Computed values

Calculations on AlCo4GaU4 in #83 with DFT (r2SCAN) yield a calculated density of 12.44 g cm⁻³, an energy above the lowest-energy combination of other phases of 97 meV/atom, a cohesion energy of 4.88 eV per atom and a total density of states (TDOS) at EF of 0.77 per eV per atom.

Calculations on Sc2TiSnO6 in P63/mcm with r²SCAN+rVV10 yield a calculated density of 3.98 g cm⁻³, an energy above the lowest-energy combination of other phases of 241 meV/atom and a cohesion energy of 6.41 eV per atom.

With LAK, we obtain for AgRuF4 in P21/c a calculated density of 5.78 g cm⁻³.

Calculations on alpha-N in Pa-3 (no spin) with DFT (r2SCAN) yield a calculated density of 0.96 g cm⁻³ and a cohesion energy of 4.80 eV per atom. As measured, N (solid, Pa-3) has a cohesive energy of 4.91 eV per atom (atomization enthalpy at 0 K). As measured, N2 (cubic, Pa-3) has a density of 1.03 g/cm³.

With r²SCAN+rVV10, we obtain for Ru2Ag3As5 in Cmc21 a calculated density of 8.65 g cm⁻³, an energy above the lowest-energy combination of other phases of 76 meV/atom, a cohesion energy of 4.02 eV per atom and a total density of states (TDOS) at EF of 0.15 per eV per atom.

Calculations on Au2O5Pb in #1 with r²SCAN+rVV10 yield a calculated density of 9.73 g cm⁻³, an energy above the lowest-energy combination of other phases of 63 meV/atom and a cohesion energy of 3.62 eV per atom.

Calculations on BaCrS2 in P4/nmm with DFT (r2SCAN) yield a calculated density of 4.32 g cm⁻³, an energy above the lowest-energy combination of other phases of 14 meV/atom and a cohesion energy of 4.52 eV per atom.

Calculations on AlCo2Ge in #187 with DFT (r2SCAN) yield a calculated density of 7.29 g cm⁻³, an energy above the lowest-energy combination of other phases of 238 meV/atom, a cohesion energy of 4.31 eV per atom and a total density of states (TDOS) at EF of 0.37 per eV per atom.

Calculations on AlMo3N5 in #4 (NM calculation) with DFT (r2SCAN) yield a calculated density of 7.00 g cm⁻³, a cohesion energy of 5.69 eV per atom and a total density of states (TDOS) at EF of 0.247 per eV per atom.

With r²SCAN+U, we obtain for CuTi2O5 in C2/c a calculated density of 4.68 g cm⁻³ and an energy above the lowest-energy combination of other phases of 57 meV/atom.

Calculations on S3Sn in #166 with r²SCAN+rVV10 yield a calculated density of 3.70 g cm⁻³, an energy above the lowest-energy combination of other phases of 92 meV/atom, a cohesion energy of 3.47 eV per atom and a total density of states (TDOS) at EF of 0.19 per eV per atom.

Calculations on Ag2GaIr in #11 with DFT (r2SCAN) yield a calculated density of 12.46 g cm⁻³, an energy above the lowest-energy combination of other phases of 20 meV/atom, a cohesion energy of 4.13 eV per atom and a total density of states (TDOS) at EF of 0.23 per eV per atom.

Calculations on Sr2MoOS3 in P4/mmm with DFT (r2SCAN) yield a calculated density of 4.33 g cm⁻³, an energy above the lowest-energy combination of other phases of 291 meV/atom, a cohesion energy of 4.79 eV per atom and a total density of states (TDOS) at EF of 0.28 per eV per atom.

Calculations on As6Ca4O19 in #197 with DFT (r2SCAN) yield a calculated density of 4.63 g cm⁻³, an energy above the lowest-energy combination of other phases of 91 meV/atom and a cohesion energy of 4.72 eV per atom.

Calculations on Mo2O5Sn in #47 with r²SCAN+rVV10 yield a calculated density of 6.65 g cm⁻³, an energy above the lowest-energy combination of other phases of 294 meV/atom, a cohesion energy of 5.40 eV per atom and a total density of states (TDOS) at EF of 0.26 per eV per atom.

With DFT (r2SCAN), we obtain for BaN3NbSn in #107 a calculated density of 5.48 g cm⁻³, an energy above the lowest-energy combination of other phases of 89 meV/atom and a cohesion energy of 5.15 eV per atom.